Calculated properties

compound & symmetry & case & experimental value & functional & remark & result \\
\hline
Ti2NbWAl2 & I4mm & - & - & MACE-MPA-0 (machine-learned potential) & - & highest zone-center phonon frequency of the computed cell 297.8 cm-1; ΔH_mix relative to Ti3WAl2 (P4/mmm) and Nb3WAl2 (P4/mmm) -5.278 meV per atom \\
NbCoNiAl & F-43m & +1% strain applied along the [111] axis & - & hybrid DFT (HSE06) & - & D(E) averaged from about 0.2 eV below to about 0.2 eV above E_F 0.398 states/eV per atom; spin polarization around the Fermi energy -4.68 %; largest on-site spin moment 1.812 μ_B \\
Ag4TiTe4 & I-42m & -3% biaxial strain in the (110) plane & - & PET-OMAD-S+D3(BJ) (machine-learned potential) & - & E(ε) − E(0) 11.65 meV per atom; average of the two in-plane principal stresses (tension taken as positive) -2.411 GPa \\
Ag5Zn & P-6m2 & - & - & PET-MAD-S 1.6 (machine-learned potential) & - & isotropic shear modulus μ (Hill approximation) 30.83 GPa; Hill-averaged Young's modulus 82.41 GPa; elastic stiffness constant C11 129.2 GPa; elastic stiffness constant C12 69.27 GPa; elastic stiffness constant C13 54.37 GPa; elastic stiffness constant C33 141.9 GPa \\
wurtzite CdTe & P63mc & shear strain of +4.5% between the [11-20] and [1-100] directions & - & AM05 & - & E(ε) − E(0) 3.042 meV per atom; tangential stress 0.617 GPa \\
RuCoAl & Cmcm & +1.6% biaxial strain in (001), no Poisson relaxation & - & hybrid DFT (HSE06) & - & D(E) averaged from about 0.2 eV below to about 0.2 eV above E_F 0.280 states/eV per atom; spin polarization around the Fermi energy -10.67 %; largest on-site spin moment 2.312 μ_B; E(ε) − E(0) 8.377 meV per atom; average of the two in-plane principal stresses (tension taken as positive) 6.207 GPa \\
Hf3N4 & R-3m & - & - & DFT-PBEsol & - & formation energy per atom -1.67 eV atom⁻¹ \\
ordered Mg0.4Cd0.6S & Imm2 & under biaxial strain of +2% in the (100) plane & - & DFT (LDA) & - & E(ε) − E(0) 5.389 meV per atom; average of the two in-plane principal stresses (tension taken as positive) 1.853 GPa \\
SnSi3 & Cm & - & - & HISS+SOC & - & average volume per atom 23.1 Å^3/atom \\
Cu2MgGeTe4 & I-4 & - & - & PBEsol0 & doubtful & theoretical min. direct gap 1.576 eV \\
KIrSe2 & R3m & - & - & hybrid DFT (HSE06) & - & lowest optical-branch frequency at the BZ center (negative for an imaginary mode) 95.36 cm-1 \\
CaAgSeI & R-3m & - & - & DD-PBE0 & - & theoretical min. direct gap 2.881 eV \\
AuCu3 & Pmmm & - & AuCu3 (fcc, Fm-3m): Young's modulus 114.74 GPa (polycrystal) & DFT-PBEsol & - & D(E) averaged from about 0.2 eV below to about 0.2 eV above E_F 0.293 states/eV per atom; mean Fermi velocity ⟨v_F⟩ 9.266 10⁵ m/s; isotropic shear modulus μ (Hill approximation) 48.25 GPa; Hill-averaged Young's modulus 132.2 GPa; direction-averaged ω_p 7.781 eV; ⟨ρλ⟩ (orientational average) 8.415 10⁻¹⁶ Ω m² \\
ordered Cd0.5Hg0.5S & Pmn21 & - & - & DFT (r2SCAN) & without LO-TO splitting & ω_max(Γ) 284 cm-1 \\
Cd2Fe3Si & R-3m & under biaxial strain of +0.8% in the (0001) plane & - & SevenNet-0 (machine-learned potential) & - & lowest optical-branch frequency at the BZ center (negative for an imaginary mode) 91.95 cm-1 \\
LaFeMnSi2 & I-4m2 & - & - & DFT (r2SCAN) & doubtful & lowest optical-branch frequency at the BZ center (negative for an imaginary mode) 143.7 cm-1 \\
Ti2SnN & R-3m & on the lattice of Ti2GeN & - & hybrid DFT (HSE06) & without LO-TO splitting & ω_max(Γ) 667 cm-1 \\
HfMoP & P-62m & - & - & DFT (r2SCAN) & - & formation energy per atom -1.04 eV atom⁻¹ \\
Ti4PdInC2 & P-6m2 & using the Ti4CuInC2 cell parameters & - & DFT-PBEsol & - & ρ(300 K) 53.3 μΩ-cm \\
CdTiTeO6 & P312 & - & - & r2SCAN+D3(BJ) & - & average volume per atom 12.2 Å^3/atom \\
ordered Sr0.75Ca0.25Se & Cmmm & - & - & PBEsol0+SOC & - & average volume per atom 28.7 Å^3/atom \\
Nb2GaC MAX phase & - & under biaxial strain of +2.4% in the (10-10) plane & - & GAM & - & average volume per atom 14.7 Å^3/atom \\
MgHf2In & Fm-3m & - & - & hybrid DFT (HSE06) & - & theoretical E_g 0.00 eV \\
ordered SnTe0.75Se0.25 & C2 & - & - & DFT (r2SCAN) & - & average distance from the Sn site to its 6 nearest neighbors 3.206 angstrom \\
Ag3ZrF7 & Cm & - & - & LC-ωPBE & - & average volume per atom 15.9 Å^3/atom \\
PtN2O2 & R-3m & - & - & SevenNet-l3i5+D3(BJ) (machine-learned potential) & - & average volume per atom 15.3 Å^3/atom \\
SnZnS2 & P63mc & - & - & SCAN+rVV10 & - & orientationally averaged effective hole mass (harmonic average) 0.500 m0 \\
Au3Ag2Sn & R32 & on the lattice of Au3In2Sn & - & DFT (LDA) & - & D(E) averaged from about 0.2 eV below to about 0.2 eV above E_F 0.368 states/eV per atom \\
Ag2S & Cmcm & - & Ag2S (P21/c): band gap 1.14 eV & DFT (LDA) & - & theoretical E_g 1.00 eV \\
InHgBi2Sb2 & Pm & - & - & DFT-PBEsol & - & bulk elastic modulus 42 GPa \\
Fr2Ga2Sb2O & C2/m & - & - & PET-MAD-S 1.6 (machine-learned potential) & - & lowest optical-branch frequency at the BZ center (negative for an imaginary mode) 35.27 cm-1 \\
Pd6FeCoAg4 & I4/mmm & - & - & DFT (LDA) & not the ground state & net magnetic moment μ 0.50 μB per atom \\